Crystal & Symmetry & Case & Method & Remark & Result \\
\hline
V5Ru6Si & Cmmm, orthorhombic & (010)-oriented surface, slab thickness = 19.0 Å & PBEsol & - & density of states within about 0.2 eV of the Fermi level 1.024 states/eV per atom \\
MgTiOs2 & Cmmm, orthorhombic & - & MS0 & - & volume 14.7 Å³ per atom \\
Pd5Se2 & P-1, triclinic & I_Se, substituted fraction x = 1/8 & PBEsol & - & density of states within about 0.4 eV of the Fermi level 0.659 states/eV per atom \\
indium bismuthide & P4/nmm, tetragonal & Te_Bi, substituted fraction x = 1/16 & HSEsol & - & density of states within about 0.4 eV of the Fermi level 0.235 states/eV per atom \\
BaPtAs2O8 & C2/m, monoclinic & Sn_As, substituted fraction x = 1/6 & SOGGA & doubtful: it includes the strain energy of another functional's geometry & substitution energy 1.37 eV \\
ordered Ba0.5Ca0.5Te2 & P4/nbm, tetragonal & (100)-oriented surface, slab thickness = 10.3 Å & r2SCAN+D3(BJ)-ATM & - & ionization potential 4.86 eV \\
MgPtIn & F-43m & - & r2SCAN & - & energy of formation -0.68 eV per atom \\
Ba2Pt3PdGa4 & C222, orthorhombic & Sn_Ga (site 3 of 3), substituted fraction x = 1/12 & PBEsol & - & density of states within about 0.4 eV of the Fermi level 0.547 states/eV per atom \\
Bi2Ge3O9 & P63/m & As substituting for O (next to 1 Ge), 1 in 18 & PBEsol & - & net spin moment of the cell 1 μB; largest spin moment on one atom 0.354 μB \\
LaScCu4 & P6/mmm & neutral Sc-on-La antisite, 24-atom cell & r2SCAN & - & mean outward shift of the defect site's first shell of neighbours -0.065 Å; largest shift of a host atom 0.110 Å \\
CeRuSn & C2/m, monoclinic & (001)-oriented surface, slab thickness = 19.2 Å & HSE12s & - & density of states within about 0.2 eV of the Fermi level 0.392 states/eV per atom \\
ordered Zr0.875Ti0.125N & P4/mmm, tetragonal & Nb_Zr (site 2 of 3), substituted fraction x = 1/14 & r2SCAN+rVV10 & - & density of states within about 0.4 eV of the Fermi level 0.335 states/eV per atom \\
UWB4 & Cmmm & neutral U-on-W antisite, 24-atom cell & OFR2 & doubtful & net spin moment of the cell 1.452 μB \\
ReSTe & F-43m & W substituting for Re, 1 in 16 & r2SCAN & doubtful & substitution energy -0.61 eV \\
cadmium iodide & - & Br_I in a sheet, substituted fraction x = 1/24 & HSE06 & - & ionization potential 7.03 eV \\
sodium lutetium sulfide & I4_1/amd, tetragonal & - & HLE17 & - & theoretical band gap 3.51 eV \\